Relaxed structures from a DFT study of Ge on Al's site at the Sb core of the 90° Shockley partial in AlSb (F-43m)

They can include metastable forms and reference structures, such as a clean host or a free molecule. Learned potentials proposed many of the starting structures, and made any amorphous part.

The defect in the dipole's cell (Al287GeSb288, charge -3), relaxed in r2SCAN:
576
Lattice="21.3824 -21.4636 0.0156 23.9224 21.4636 -0.0279 0 0 17.4789" pbc="T T T"
Sb 22.236 -18.34 0.034
Al 24.73 -17.433 0.033
Sb 17.034 -14.787 0.019
Sb 24.624 -14.754 0.023
Al 19.562 -13.876 0.024
Al 27.109 -13.812 0.016
Sb 11.951 -11.203 0.021
Sb 19.551 -11.188 0.02
Sb 27.083 -11.148 0.013
Al 22.079 -10.286 0.019
Sb 22.135 -7.606 0.018
Sb 29.617 -7.609 0.014
Al 9.375 -6.672 0.025
Al 17.093 -6.702 0.013
Al 24.662 -6.693 0.015
Al 32.113 -6.716 0.02
Sb 32.216 -4.073 0.018
Sb 39.5 -4.137 0.024
Sb 9.284 -3.99 0.032
Sb 17.227 -4.022 0.011
Sb 24.788 -4.019 0.021
Al 34.72 -3.198 0.015
Al 4.184 -3.119 0.027
Al 19.796 -3.134 0.019
Al 27.316 -3.096 0.024
Sb 35.154 -0.594 0.015
Sb 20.167 -0.473 0.018
Sb 41.563 -0.485 0.033
Sb 27.625 -0.432 0.024
Al 38.972 0.338 0.028
Al 22.7 0.451 0.023
Al 30.175 0.454 0.011
Sb 38.514 3.014 0
Sb 8.298 3.127 -0.002
Sb 23.017 3.119 0.015
Sb 30.613 3.119 0.008
Sb 15.626 3.265 0.004
Al 25.558 4.029 0.021
Al 33.22 3.97 -0.005
Al 41.035 3.984 -0.002
Al 18.122 4.076 0.012
Sb 18.2 6.729 0.007
Sb 25.683 6.708 0.011
Sb 33.286 6.672 0
Al 35.849 7.535 -0.004
Al 20.703 7.612 0.005
Al 28.223 7.599 0.015
Sb 20.729 10.277 0.004
Sb 28.263 10.283 0.007
Al 15.732 11.095 -0.011
Al 23.233 11.185 0.001
Al 30.797 11.179 0.008
Sb 15.705 13.733 -0.016
Sb 23.195 13.857 -0.002
Sb 30.773 13.866 0
Al 18.186 14.68 -0.002
Al 25.704 14.76 -0.001
Sb 25.597 17.434 -0.004
Al 20.555 18.315 0.003
Sb 3.809 -0.45 0.117
Al 8.665 0.435 0.076
Al 1.26 0.453 0.057
Al 15.088 0.675 0.335
Al 12.727 0.667 1.419
Sb 13.325 -3.897 2.031
Al 13.264 -6.607 2.127
Al 33.87 0.395 2.078
Sb 11.929 3.177 2.07
Al 9.466 7.65 2.131
Sb 18.456 -18.341 2.204
Al 20.964 -17.434 2.213
Sb 20.855 -14.755 2.206
Sb 28.358 -14.714 2.183
Al 15.73 -13.915 2.206
Al 23.367 -13.856 2.205
Sb 15.743 -11.202 2.197
Sb 23.341 -11.179 2.201
Sb 30.824 -11.161 2.176
Al 18.281 -10.291 2.207
Al 25.848 -10.262 2.203
Al 33.337 -10.318 2.187
Al 10.695 -10.249 2.211
Sb 33.338 -7.675 2.183
Sb 18.337 -7.598 2.213
Sb 25.894 -7.591 2.201
Sb 10.712 -7.529 2.205
Al 35.857 -6.871 2.186
Al 20.882 -6.706 2.207
Al 28.405 -6.681 2.2
Sb 35.845 -4.258 2.176
Sb 5.503 -3.991 2.22
Sb 21.019 -4.026 2.218
Sb 28.529 -4.014 2.198
Al 38.273 -3.238 2.214
Al 15.97 -3.073 2.175
Al 23.567 -3.113 2.212
Al 31.053 -3.121 2.2
Sb 31.332 -0.457 2.213
Sb 23.89 -0.446 2.232
Al 19.037 0.435 2.234
Al 26.451 0.467 2.236
Al 42.81 0.454 2.179
Sb 34.494 3.035 2.173
Sb 4.6 3.121 2.2
Sb 19.288 3.108 2.198
Sb 26.808 3.134 2.207
Al 37.147 3.84 2.179
Al 21.798 4.021 2.204
Al 29.39 4.002 2.223
Al 7.057 4.086 2.155
Al 14.372 4.161 2.156
Sb 37.119 6.58 2.181
Sb 21.922 6.696 2.193
Sb 29.489 6.696 2.201
Sb 14.44 6.806 2.183
Al 16.961 7.605 2.189
Al 24.439 7.61 2.195
Al 32.048 7.567 2.21
Sb 16.974 10.257 2.188
Sb 24.483 10.289 2.189
Sb 32.084 10.278 2.193
Al 19.474 11.155 2.189
Al 27.005 11.195 2.191
Sb 19.435 13.813 2.189
Sb 26.983 13.877 2.188
Al 21.923 14.741 2.181
Al 29.507 14.789 2.19
Sb 21.822 17.409 2.182
Al 24.302 18.329 2.18
Sb 23.958 21 2.19
Al 8.027 -3.039 2.256
Sb 37.822 -0.618 2.271
Sb 16.541 -0.45 2.269
Al 5.117 0.465 2.276
Sb 7.719 -0.362 2.429
Sb 12.767 -0.405 3.949
Sb 35.082 -0.676 4.136
Sb 14.509 -7.53 4.349
Al 34.684 -3.281 4.342
Al 12.166 -3.005 4.276
Al 39.112 0.399 4.347
Sb 15.537 3.12 4.323
Al 10.727 4.13 4.279
Sb 10.715 6.787 4.301
Sb 22.24 -18.333 4.4
Al 24.738 -17.428 4.4
Sb 17.058 -14.77 4.387
Sb 24.624 -14.752 4.39
Al 19.581 -13.868 4.391
Al 27.122 -13.844 4.382
Sb 11.957 -11.202 4.39
Sb 19.563 -11.184 4.387
Sb 27.088 -11.172 4.381
Al 22.087 -10.285 4.386
Al 29.591 -10.273 4.364
Al 14.482 -10.246 4.373
Sb 22.141 -7.607 4.386
Sb 29.618 -7.615 4.374
Al 17.073 -6.667 4.397
Al 24.661 -6.687 4.385
Al 32.127 -6.745 4.372
Al 9.458 -6.549 4.396
Sb 32.172 -4.098 4.389
Sb 39.502 -4.104 4.406
Sb 17.169 -3.977 4.409
Sb 24.808 -4.016 4.386
Sb 9.488 -3.813 4.405
Al 4.155 -3.125 4.393
Al 19.761 -3.116 4.399
Al 27.337 -3.094 4.391
Sb 3.787 -0.454 4.396
Sb 41.663 -0.463 4.38
Sb 27.704 -0.438 4.405
Al 15.264 0.429 4.425
Al 1.255 0.462 4.386
Al 22.675 0.452 4.431
Sb 23.025 3.119 4.388
Sb 30.66 3.08 4.405
Sb 38.559 3.061 4.358
Sb 8.234 3.265 4.373
Al 33.285 3.892 4.406
Al 18.045 4 4.371
Al 25.566 4.036 4.389
Al 41.074 4.007 4.36
Sb 33.316 6.617 4.395
Sb 18.164 6.672 4.37
Sb 25.695 6.719 4.377
Al 35.863 7.538 4.369
Al 20.672 7.578 4.375
Al 28.235 7.619 4.378
Al 13.209 7.661 4.367
Sb 20.712 10.248 4.37
Sb 13.207 10.308 4.367
Sb 28.289 10.312 4.371
Al 15.731 11.129 4.373
Al 23.215 11.171 4.372
Al 30.828 11.227 4.37
Sb 15.714 13.771 4.374
Sb 23.179 13.844 4.368
Sb 30.841 13.935 4.366
Al 18.195 14.705 4.378
Al 25.687 14.751 4.369
Sb 25.577 17.425 4.367
Al 20.57 18.326 4.366
Sb 20.125 -0.454 4.479
Al 30.3 0.395 4.517
Al 8.829 0.676 4.712
Al 11.185 0.662 5.796
Sb 11.904 3.179 6.446
Sb 30.833 -11.164 6.542
Sb 13.314 -3.896 6.55
Al 14.395 4.055 6.522
Sb 14.425 6.727 6.54
Al 9.473 7.64 6.5
Sb 26.971 13.862 6.549
Al 29.493 14.766 6.544
Sb 18.453 -18.337 6.588
Al 20.966 -17.436 6.589
Sb 20.857 -14.755 6.581
Sb 28.356 -14.706 6.582
Al 15.772 -13.873 6.571
Al 23.369 -13.858 6.578
Sb 15.762 -11.174 6.555
Sb 23.34 -11.179 6.573
Al 10.696 -10.251 6.574
Al 18.299 -10.282 6.571
Al 25.847 -10.262 6.561
Al 33.338 -10.291 6.563
Sb 18.353 -7.598 6.566
Sb 25.895 -7.591 6.567
Sb 33.344 -7.646 6.572
Sb 10.71 -7.533 6.577
Al 35.856 -6.806 6.567
Al 20.896 -6.708 6.572
Al 28.407 -6.681 6.552
Al 13.259 -6.607 6.555
Sb 35.83 -4.17 6.564
Sb 5.476 -4.022 6.567
Sb 21.032 -4.034 6.567
Sb 28.54 -4.019 6.567
Al 7.988 -3.062 6.571
Al 23.579 -3.118 6.569
Al 38.254 -3.148 6.562
Al 15.925 -3.041 6.616
Al 31.04 -3.046 6.558
Sb 23.933 -0.455 6.582
Sb 31.737 -0.493 6.574
Sb 38 -0.475 6.558
Al 18.814 0.444 6.645
Al 35.38 0.36 6.572
Al 4.899 0.456 6.623
Al 26.47 0.466 6.571
Al 42.846 0.463 6.572
Sb 34.703 3.003 6.566
Sb 4.589 3.133 6.576
Sb 19.255 3.101 6.563
Sb 26.816 3.136 6.567
Al 37.248 3.945 6.559
Al 21.779 4.007 6.562
Al 29.394 4.017 6.566
Al 7.057 4.095 6.584
Sb 21.914 6.685 6.558
Sb 29.488 6.708 6.561
Sb 37.172 6.653 6.554
Al 16.94 7.577 6.551
Al 24.431 7.601 6.557
Al 32.045 7.579 6.556
Sb 16.968 10.233 6.551
Sb 24.478 10.279 6.553
Sb 32.083 10.286 6.553
Al 19.47 11.141 6.554
Al 26.999 11.183 6.553
Sb 19.441 13.801 6.554
Al 21.926 14.745 6.555
Sb 21.829 17.417 6.552
Al 24.312 18.338 6.557
Sb 24.015 21.017 6.574
Sb 7.387 -0.44 6.667
Sb 16.203 -0.367 6.787
Sb 11.152 -0.429 8.308
Al 11.798 -3.031 8.637
Al 30.29 0.385 8.625
Al 10.74 4.114 8.644
Sb 27.082 -11.149 8.749
Al 14.49 -10.28 8.745
Al 29.591 -10.274 8.723
Sb 14.54 -7.581 8.718
Sb 29.615 -7.614 8.734
Al 32.109 -6.723 8.745
Sb 32.18 -4.084 8.735
Sb 39.498 -4.112 8.72
Sb 17.227 -4.02 8.749
Al 27.327 -3.092 8.737
Sb 27.692 -0.437 8.744
Al 22.697 0.451 8.747
Sb 8.297 3.13 8.737
Sb 23.015 3.119 8.747
Sb 30.658 3.074 8.729
Sb 15.623 3.264 8.74
Al 33.282 3.89 8.722
Al 25.556 4.03 8.742
Al 18.118 4.077 8.748
Sb 33.313 6.618 8.722
Sb 18.198 6.73 8.739
Sb 25.681 6.71 8.743
Sb 10.706 6.771 8.684
Al 35.859 7.541 8.737
Al 13.207 7.635 8.724
Al 20.702 7.609 8.742
Al 28.22 7.603 8.741
Sb 13.203 10.296 8.73
Sb 20.731 10.272 8.737
Sb 28.262 10.287 8.74
Al 15.73 11.114 8.733
Al 23.234 11.186 8.739
Al 30.797 11.182 8.736
Sb 15.701 13.758 8.733
Sb 23.199 13.857 8.737
Sb 30.772 13.869 8.735
Al 18.188 14.697 8.728
Al 25.706 14.762 8.739
Sb 25.601 17.436 8.74
Al 20.566 18.321 8.735
Sb 22.234 -18.337 8.782
Al 24.729 -17.433 8.776
Sb 17.056 -14.761 8.765
Sb 24.624 -14.754 8.765
Al 19.581 -13.861 8.768
Al 27.109 -13.812 8.754
Sb 11.953 -11.199 8.763
Sb 19.561 -11.175 8.763
Al 22.088 -10.279 8.76
Sb 22.142 -7.6 8.765
Al 9.376 -6.671 8.764
Al 17.094 -6.699 8.753
Al 24.67 -6.689 8.758
Sb 9.283 -3.989 8.771
Sb 24.798 -4.016 8.761
Al 34.697 -3.281 8.789
Al 4.187 -3.116 8.77
Al 19.797 -3.133 8.755
Sb 20.164 -0.472 8.752
Sb 41.663 -0.468 8.76
Al 8.662 0.437 8.817
Al 39.121 0.404 8.762
Al 1.272 0.459 8.816
Sb 38.562 3.064 8.761
Al 41.077 4.014 8.755
Sb 3.817 -0.447 8.865
Sb 35.098 -0.674 9.023
Al 15.085 0.675 9.073
Al 12.725 0.666 10.159
Sb 13.325 -3.897 10.771
Sb 37.813 -0.625 10.823
Sb 11.928 3.176 10.808
Sb 28.357 -14.714 10.922
Al 15.73 -13.915 10.95
Al 23.369 -13.855 10.948
Sb 15.743 -11.203 10.94
Sb 23.344 -11.177 10.944
Sb 30.82 -11.168 10.906
Al 18.281 -10.291 10.949
Al 25.853 -10.262 10.939
Al 33.332 -10.345 10.949
Sb 33.342 -7.678 10.934
Sb 25.907 -7.591 10.95
Sb 10.711 -7.529 10.945
Al 20.88 -6.706 10.947
Al 28.417 -6.668 10.906
Al 13.263 -6.607 10.868
Sb 28.52 -4.007 10.935
Al 38.281 -3.243 10.913
Al 15.969 -3.073 10.913
Al 23.564 -3.111 10.942
Al 31.043 -3.135 10.919
Sb 31.332 -0.468 10.932
Al 26.446 0.468 10.92
Sb 4.6 3.122 10.943
Sb 19.288 3.108 10.932
Sb 26.806 3.135 10.925
Al 37.146 3.841 10.938
Al 21.798 4.02 10.937
Al 29.387 4.004 10.906
Al 7.057 4.085 10.897
Al 14.374 4.153 10.896
Sb 37.118 6.58 10.924
Sb 21.923 6.696 10.929
Sb 29.487 6.697 10.918
Sb 14.445 6.796 10.922
Al 9.467 7.64 10.87
Al 16.965 7.6 10.925
Al 24.439 7.61 10.929
Al 32.047 7.568 10.908
Sb 16.981 10.251 10.918
Sb 24.484 10.289 10.926
Sb 32.083 10.278 10.914
Al 19.48 11.152 10.92
Al 27.006 11.195 10.926
Sb 19.444 13.811 10.91
Sb 26.984 13.877 10.927
Al 21.931 14.742 10.92
Al 29.508 14.789 10.927
Sb 21.822 17.409 10.918
Al 24.303 18.33 10.922
Sb 23.957 21.002 10.947
Sb 18.457 -18.34 10.968
Al 20.966 -17.433 10.967
Sb 20.857 -14.754 10.954
Al 10.694 -10.249 10.95
Sb 18.335 -7.598 10.955
Al 35.882 -6.865 10.966
Sb 35.85 -4.258 10.958
Sb 5.503 -3.991 10.962
Sb 21.017 -4.026 10.956
Al 8.027 -3.039 10.997
Sb 16.541 -0.451 11.005
Sb 23.886 -0.444 10.953
Al 19.036 0.434 10.969
Al 5.117 0.466 11.026
Al 42.808 0.455 10.96
Sb 34.492 3.031 10.956
Al 33.868 0.391 11.078
Sb 7.719 -0.363 11.171
Sb 12.769 -0.406 12.689
Al 12.167 -3.005 13.015
Al 10.729 4.123 13.019
Sb 10.715 6.78 13.041
Sb 22.246 -18.333 13.148
Al 24.743 -17.424 13.143
Sb 17.035 -14.796 13.132
Sb 24.63 -14.746 13.132
Al 19.563 -13.883 13.136
Al 27.129 -13.837 13.123
Sb 11.954 -11.207 13.131
Sb 19.554 -11.196 13.128
Sb 27.097 -11.157 13.122
Al 14.477 -10.251 13.115
Al 22.08 -10.291 13.127
Al 29.615 -10.294 13.106
Sb 22.137 -7.612 13.126
Sb 29.617 -7.608 13.116
Sb 14.506 -7.534 13.09
Al 17.069 -6.669 13.137
Al 24.657 -6.687 13.123
Ge 32.136 -6.735 13.121
Al 9.457 -6.55 13.135
Sb 32.216 -4.068 13.129
Sb 39.504 -4.131 13.109
Sb 17.167 -3.978 13.148
Sb 24.794 -4.016 13.124
Sb 9.489 -3.814 13.145
Al 34.749 -3.223 13.136
Al 4.152 -3.128 13.135
Al 19.758 -3.116 13.137
Al 27.319 -3.094 13.121
Sb 35.133 -0.615 13.142
Sb 3.78 -0.457 13.142
Sb 41.551 -0.481 13.102
Sb 27.629 -0.431 13.124
Al 38.946 0.334 13.091
Al 1.246 0.459 13.144
Al 30.176 0.46 13.128
Sb 38.51 3.012 13.117
Sb 15.542 3.113 13.062
Sb 23.025 3.12 13.122
Sb 30.612 3.122 13.118
Sb 8.235 3.262 13.113
Al 18.05 3.996 13.109
Al 25.565 4.035 13.112
Al 33.22 3.971 13.132
Al 41.034 3.976 13.117
Sb 18.17 6.667 13.106
Sb 25.695 6.718 13.111
Sb 33.287 6.671 13.114
Al 35.852 7.532 13.111
Al 13.213 7.638 13.107
Al 20.676 7.578 13.113
Al 28.236 7.617 13.104
Sb 13.219 10.285 13.108
Sb 20.714 10.25 13.107
Sb 28.289 10.31 13.105
Al 15.746 11.098 13.113
Al 23.219 11.169 13.111
Al 30.827 11.225 13.098
Sb 15.736 13.734 13.119
Sb 23.182 13.844 13.109
Sb 30.841 13.932 13.102
Al 18.21 14.687 13.101
Al 25.689 14.75 13.109
Sb 25.573 17.424 13.11
Al 20.56 18.322 13.098
Sb 20.125 -0.453 13.214
Al 15.269 0.424 13.165
Al 22.676 0.453 13.159
Al 8.832 0.673 13.452
Al 11.188 0.659 14.536
Sb 11.907 3.176 15.187
Al 9.473 7.625 15.242
Sb 18.438 -18.359 15.326
Al 20.952 -17.448 15.328
Sb 20.848 -14.765 15.32
Sb 28.354 -14.709 15.323
Al 15.72 -13.924 15.311
Al 23.363 -13.863 15.318
Sb 15.739 -11.211 15.294
Sb 23.338 -11.182 15.312
Sb 30.825 -11.177 15.294
Al 10.694 -10.25 15.313
Al 18.278 -10.304 15.31
Al 25.848 -10.265 15.306
Al 33.33 -10.329 15.286
Sb 33.346 -7.663 15.309
Sb 18.34 -7.615 15.304
Sb 25.901 -7.592 15.299
Sb 10.709 -7.532 15.317
Al 35.879 -6.822 15.291
Al 20.883 -6.717 15.309
Al 28.412 -6.667 15.327
Al 13.258 -6.607 15.295
Sb 35.867 -4.209 15.321
Sb 5.476 -4.028 15.307
Sb 21.023 -4.04 15.306
Sb 28.515 -4.007 15.309
Sb 13.315 -3.896 15.289
Al 38.316 -3.216 15.306
Al 7.988 -3.065 15.31
Al 23.568 -3.12 15.311
Al 31.034 -3.126 15.335
Sb 37.891 -0.621 15.306
Sb 23.912 -0.456 15.322
Sb 31.379 -0.467 15.304
Al 33.978 0.309 15.318
Al 42.755 0.427 15.309
Al 26.437 0.478 15.313
Sb 34.475 3.001 15.302
Sb 4.593 3.131 15.316
Sb 19.26 3.101 15.304
Sb 26.794 3.143 15.306
Al 37.118 3.82 15.3
Al 14.4 4.044 15.262
Al 21.785 4.006 15.303
Al 29.361 4.032 15.304
Al 7.059 4.092 15.324
Sb 37.112 6.566 15.293
Sb 14.432 6.713 15.279
Sb 21.917 6.686 15.299
Sb 29.477 6.719 15.299
Al 16.947 7.563 15.291
Al 24.437 7.597 15.298
Al 32.029 7.604 15.295
Sb 16.98 10.216 15.292
Sb 24.48 10.276 15.294
Sb 32.075 10.304 15.292
Al 19.475 11.142 15.293
Al 27.002 11.177 15.293
Sb 19.443 13.803 15.293
Sb 26.972 13.856 15.29
Al 21.927 14.747 15.294
Al 29.494 14.759 15.284
Sb 21.816 17.419 15.291
Al 24.3 18.34 15.296
Sb 23.959 21.014 15.311
Al 15.926 -3.041 15.356
Sb 7.388 -0.443 15.406
Al 18.821 0.444 15.386
Al 4.902 0.453 15.362
Sb 16.209 -0.367 15.528
Sb 11.154 -0.43 17.047
Al 11.799 -3.031 17.376
Al 10.74 4.111 17.384
Sb 10.705 6.767 17.427
Al 14.486 -10.285 17.482
Al 29.592 -10.27 17.478
Sb 14.539 -7.584 17.456
Al 13.207 7.628 17.453
Sb 13.203 10.287 17.46
